DFT results

compound & case & theory & remark & result \\
\hline
aqueous GeH₂(OH)-SiH₃ + HF₂⁻ reaction (Ge–Si cleavage, SiGe cluster model) & 1 M etchant, +3 explicit H2O, direct reaction, no adduct formed & ωB97M-V/SMD//B3LYP-D4 & this method missed its lab check & reactant-complex free energy at 25 °C, referenced to the free reactants 24.8 kJ mol⁻¹; G_rel of the first TS (Ge-F forming, Ge-Si breaking) at 25 °C, referenced to the free reactants 144.8 kJ mol⁻¹; ΔG(separated reactants → intermediate) at 25 °C, with the bond cleaved and a new substituent on the central atom 137.6 kJ mol⁻¹; TS2 free energy vs. free reactants (2 H transfers, 25 °C) 143.7 kJ mol⁻¹; relative Gibbs energy of the post-reaction complex (25 °C, separated reactants as zero) -17.4 kJ mol⁻¹ \\
bare Mo(110) versus amorphous Si₃N₄ with surface densities of 4.3 nm⁻² NH₂ and 4.3 nm⁻² NH & initial uptake of bis(cyclopentadienyl)dihydridomolybdenum after the inhibitor (dimethylamino)trimethylsilane (100 Pa; a layer with a one-molecule gap in each cell wherever it stays), partial pressure of the precursor: 10 Pa & transition-state theory on rev-vdW-DF2//r²SCAN+rVV10 (no better than guessing on published processes) & this method missed its lab check on sticking probabilities; first steps on ideal surfaces, not a film's selectivity; one patch of a glass that a learned potential made; the slab has a lower form; this approach missed its lab check on selectivity; uptake on Mo(110) may be too high & base-10 logarithm of the uptake rate on Mo(110) relative to Si₃N₄ at 150 °C 21.3; base-10 logarithm of the uptake rate on Mo(110) relative to Si₃N₄ at 250 °C 18.3; base-10 logarithm of the uptake rate on Mo(110) relative to Si₃N₄ at 350 °C 16.2 \\
the gas-phase dissociation InFBr2⁻ → InBr2⁻ + F & - & ωB97M-V//ωB97X-D3(BJ) & not checked against measurements & dissociation energy (T = 0 K) 3.59 eV \\
Mg-doped orthorhombic Pbcn HfO₂ with 3.12% of cation sites doped and charge-compensating O vacancies on 1.56% of O sites & on a (001) polar-phase template at -2% epitaxial strain, in its own energetically favored orientation, one Hf₃₁MgO₆₃ quasirandom configuration & r2SCAN & not checked against measurements & energy relative to the polar orthorhombic Pca2_1 film 3.0 meV per formula unit \\